Crystal & Space group & Method & Remark & Result \\
\hline
monoclinic intermetallic Nb$_2$W$_2$Mo & C2/m, monoclinic & DFT-PBE & - & D(E) averaged from about 0.2 eV below to about 0.2 eV above E$_F$ 0.506 states/eV per atom \\
tetragonal K2OsI5Br & I4mm & DFT-PBEsol & doubtful: it includes the strain energy of another functional's geometry & enthalpy of formation -0.79 eV atom⁻¹ \\